Calculated properties

We ran r2SCAN meta-GGA on an In atom (neighbours O at 2.06, 2.09, 2.11 and 2.17 Å; nearest metal Zn at 2.98 Å; 2.07 Å from the defect) at an O vacancy (charge +1; the missing O was bonded to 3 In and 1 Ga; nearest metals In at 2.1 Å, In at 2.2 Å, In at 2.3 Å, Ga at 2.3 Å and Ga at 3.3 Å) in InGaZnO₄ (amorphous) (remark: a learned potential made the glass; it may ionize in a larger cell; this form is never the stable one in HSE06) and found that its N_s↑ − N_s↓ in the atom's PAW sphere is 0.029 electrons, its p component of the local spin magnetization in the PAW sphere is 0.024 electrons and its d spin density integrated over the atom's PAW sphere is 0.009 electrons. We ran HSE06 on r2SCAN geometries on an O atom (neighbours Ga at 1.87 Å (which has 4 O), In at 2.12 Å (5 O), In at 2.13 Å (4 O); 2.33 Å from the defect) at an O vacancy (charge +1; the missing O was bonded to 2 In and 1 Ga; nearest metals Ga at 1.7 Å, In at 1.9 Å, In at 2.7 Å, Ga at 3.1 Å and Ga at 3.2 Å) in amorphous ternary oxide containing indium and gallium in a mole ratio of 1 to 1 (remark: a learned potential made the glass; this form is never the stable one in HSE06) and found that its N_s↑ − N_s↓ in the atom's PAW sphere is 0.006 electrons and its p component of the local spin magnetization in the PAW sphere is 0.059 electrons. When a Ga atom (neighbours O at 1.80, 1.83, 1.85 and 1.90 Å; nearest metal Ga at 2.78 Å; 4.29 Å from the defect) at an O vacancy (charge +1; the missing O was bonded to 2 Ga; nearest metals Ga at 1.9 Å, Ga at 2.9 Å, Ga at 3.1 Å, Ga at 3.4 Å and Ga at 3.5 Å) in Ga₂O₃ (amorphous) is calculated with LAK on r2SCAN geometries (remark: a learned potential made the glass; this form is never the stable one in HSE06), the N_s↑ − N_s↓ in the atom's PAW sphere is 0.001 electrons, the p component of the local spin magnetization in the PAW sphere is 0.001 electrons and the d spin density integrated over the atom's PAW sphere is 0.000 electrons. When a Zn atom (neighbours O at 1.91, 1.94, 1.96 and 2.02 Å; nearest metal Zn at 2.91 Å; 3.95 Å from the defect) at interstitial H (charge 0; as H on metal; nearest metals Zn at 1.7 Å, Zn at 1.7 Å, Zn at 2.6 Å, Zn at 3.3 Å and Ga at 3.4 Å) in amorphous multicomponent oxide with In, Ga and Zn cations in a mole ratio of 1:3:6 is calculated with r2SCAN meta-GGA (remark: a learned potential made the glass; the structure isn't a minimum in HSE06; this form is never the stable one in HSE06), the N_s↑ − N_s↓ in the atom's PAW sphere is -0.004 electrons, the p component of the local spin magnetization in the PAW sphere is 0.000 electrons and the d spin density integrated over the atom's PAW sphere is 0.019 electrons. We ran r2SCAN meta-GGA on an O atom (neighbours Ga at 1.86 Å (which has 3 O), Zn at 1.92 Å (4 O), Zn at 2.01 Å (5 O), Zn at 2.07 Å (4 O); 2.94 Å from the defect) at an O vacancy (charge +1; the missing O was bonded to 1 Ga and 2 Zn; nearest metals Ga at 1.9 Å, Zn at 2.2 Å, Zn at 2.3 Å, Zn at 3.3 Å and Zn at 3.4 Å) in amorphous Ga-Zn oxide (Ga:Zn = 1:2) (remark: a learned potential made the glass; this form is never the stable one in HSE06) and found that its N_s↑ − N_s↓ in the atom's PAW sphere is 0.006 electrons and its p component of the local spin magnetization in the PAW sphere is 0.043 electrons. When an O atom (neighbours Zn at 1.99 Å (which has 4 O), In at 2.07 Å (4 O), In at 2.17 Å (6 O); 2.83 Å from the defect) at an O vacancy (charge +1; the missing O was bonded to 2 In and 1 Ga; nearest metals In at 2.1 Å, Ga at 2.5 Å, In at 2.6 Å, Zn at 3.1 Å and In at 4.0 Å) in amorphous multicomponent oxide with In, Ga and Zn cations in a mole ratio of 1:1:2 is calculated with LAK on r2SCAN geometries (remark: a learned potential made the glass; this form is never the stable one in HSE06), the N_s↑ − N_s↓ in the atom's PAW sphere is 0.006 electrons and the p component of the local spin magnetization in the PAW sphere is 0.061 electrons. We ran r2SCAN meta-GGA on an O atom (neighbours Ga at 1.89 Å (which has 4 O), Zn at 2.06 Å (4 O), In at 2.13 Å (6 O), Zn at 2.28 Å (5 O); 2.31 Å from the defect) at interstitial H (charge 0; as H on metal; nearest metals Zn at 1.7 Å, Ga at 2.3 Å, Ga at 2.6 Å, Ga at 2.9 Å and Ga at 3.0 Å) in amorphous multicomponent oxide with In, Ga and Zn cations in a mole ratio of 1:2:1 (remark: a learned potential made the glass; this form is never the stable one in HSE06) and found that its N_s↑ − N_s↓ in the atom's PAW sphere is 0.007 electrons and its p component of the local spin magnetization in the PAW sphere is 0.094 electrons. When an In atom (neighbours O at 2.14, 2.14, 2.16, 2.25 and 2.31 Å; nearest metal In at 3.29 Å; 4.64 Å from the defect) at an O vacancy (charge +1; the missing O was bonded to 1 In, 1 Ga and 2 Zn; nearest metals Ga at 1.6 Å, In at 2.1 Å, Zn at 2.2 Å, Zn at 2.9 Å and Zn at 2.9 Å) in amorphous multicomponent oxide with In, Ga and Zn cations in a mole ratio of 5:1:6 is calculated with LAK on r2SCAN geometries (remark: a learned potential made the glass; it may ionize in a larger cell; this form is never the stable one in HSE06), the N_s↑ − N_s↓ in the atom's PAW sphere is 0.001 electrons, the p component of the local spin magnetization in the PAW sphere is 0.000 electrons and the d spin density integrated over the atom's PAW sphere is 0.000 electrons.